First-principles data

TaNb3Mo4 (Pmmm), neutral Nb vacancy (site 1 of 2), 32-atom cell by r2SCAN meta-GGA => mean radial displacement of the defect's first coordination shell (positive outward) -0.043 Å, maximum host-atom displacement 0.047 Å
Zr2MoFe3 (R-3m), Y substituting for Zr, 1 in 12 by r2SCAN meta-GGA => a 5.107 Å, unit-cell parameter c 12.59 Å, doped-site bond distance d_avg, averaged over the 16 nearest neighbours 3.060 Å, volumetric strain based on volume per atom 0.762 %
Mg4ZnGa (P4/mmm) by GGA-PBEsol => calculated band gap Eg 0.00 eV
SrAgIn2 (Cmcm), neutral In antisite on the Sr site, 32-atom simulation cell, with respect to the elemental phases by PET-OMat-S (machine-learned potential) => defect formation energy 1.35 eV
NbAu4 (I4/m), (110)-oriented surface, 13.5 Å slab by HSE06 hybrid DFT (remark: doubtful: it includes the strain energy of another functional's geometry) => surface energy 1.12 J/m^2
Nb2CuAl3 (P63/mmc) by HISS => calculated band gap Eg 0.00 eV
MnFeCoNi (I-4m2), (100) surface, 3.5 Å film by r2SCAN meta-GGA => density of states within about 0.2 eV of the Fermi energy 0.857 states/eV per atom, spin polarization near EF -70.80 %, largest atomic spin magnetic moment 4.046 Bohr magnetons
CeAl2Ge2 (P-3m1), neutral Al vacancy, 30-atom cell by PBEsol+SOC => density of states within about 0.4 eV of the Fermi energy 1.644 states/eV per atom, total magnetic moment per cell 4.65 Bohr magnetons, largest atomic spin magnetic moment 0.666 Bohr magnetons, largest single-atom μ_orb (magnitude) 0.532 Bohr magnetons
Mn2CoAl (F-43m), Co-site Ru, sublattice concentration 1/8 by r²SCAN+rVV10 => total magnetic moment per cell 63 Bohr magnetons, largest atomic spin magnetic moment 3.672 Bohr magnetons
Pd3Cu3In2 (Pmmm), Pd-site Cd (site 2 of 3), sublattice concentration 1/12 by GAM => density of states within about 0.4 eV of the Fermi energy 0.352 states/eV per atom
CoAsTe (P213), (001) surface, 11.8 Å film by r2SCAN meta-GGA => ionization potential 4.90 eV
Bi2InSe4Cl (C2/m) by r2SCAN meta-GGA (remark: doubtful: it relaxed to a cell whose proportions differ from the given one's by over 8%) => calculated largest energy gap near the Fermi level 1.830 eV, calculated energy separation between the highest filled and lowest empty states 1.830 eV